Simulation summary

## HgGa2Te4 (mercury gallium telluride) [I-42m], (001) facet
r2SCAN+rVV10 results
remark: may be polar
surface energy: 0.5 J/m²

## BaCaSi [Pnma], (100) facet
r²SCAN results
surface energy: 0.6 J/m²

## WIr2 [Cmcm], (001) facet
r²SCAN results
work function φ: 5.1 eV

## Ba2SrTeO6 [R-3], (11-20) surface
r²SCAN results
surface energy: 1.1 J/m²